AlN:Y (8.33 cat%), layered hexagonal structure with the layers fixed flat, film constrained in plane to the (0001) net of the wurtzite phase, equibiaxial strain -1%, alloy modeled by one Al₄₄Y₄N₄₈ SQS by HSE06 on r2SCAN+rVV10 geometries (remark: this method missed its lab check) -> computed E_gap (counting any defect levels) 3.86 eV
bilayer of CdI₂-type ZnCl₂ on HfS₂ in parallel AbC AbC stacking (sites lettered from the bottom), stacking notation starts at the bottom, capitals mark anions, common in-plane lattice imposed on the layers by optB86b-vdW (remark: not checked against measurements) -> computed E_gap 1.08 eV
zb-AlN supercell whose cation sublattice is 4.17% zinc and whose anion sublattice is 4.17% oxygen, relaxed lattice parameters and positions (zero stress), one Al₄₆Zn₂N₄₆O₂ SQS, no configurational averaging by HSE06 on r2SCAN+rVV10 geometries (remark: this method missed its lab check) -> computed E_gap (counting any defect levels) 4.23 eV
a (111) superlattice of perovskite BaTiO3 and CaTiO3, 2 and 2 cation planes in turn, stress-free, space group R3 by DD-PBE0 on r2SCAN+rVV10 geometries (remark: not checked against measurements) -> computed E_gap 3.93 eV
Gd-doped antipolar orthorhombic Pbca Hf₀.₅Zr₀.₅O₂ with 6.25% Gd on the cation sites and 1.56% charge-compensating O vacancies on the O sites, film constrained in plane to the (001) net of the polar phase, biaxially strained by +2%, own lowest-energy orientation, alloy modeled by one Hf₁₅Zr₁₅Gd₂O₆₃ SQS by r2SCAN+rVV10 (remark: not checked against measurements; 4f levels left out) -> computed E_gap (counting any defect levels) 3.97 eV
tetragonal (P42/nmc) ZrO2 with Y on 6.25% of the cation sites and H on 3.12% of the anion sites, stress-free, one quasi-random Zr30Y2O62H2 cell by HSE06 on r2SCAN+rVV10 geometries (remark: not checked against measurements) -> computed E_gap (counting any defect levels) 5.38 eV
layered hexagonal Al₀.₆₇Sc₀.₃₃N with its layers held flat and As on 2.08% of the anion sites, relaxed lattice parameters and positions (zero stress), one Al₃₂Sc₁₆N₄₇As SQS, no configurational averaging by DFT (PBEsol) (remark: the same calculation in HSE06 missed its lab check) -> computed E_gap (counting any defect levels) 1.05 eV
NbOI₂-structured monolayer HfOF₂, after relaxation of an initially polar structure by DFT (PBEsol) (remark: not checked against measurements; it has no polar well) -> computed E_gap 3.62 eV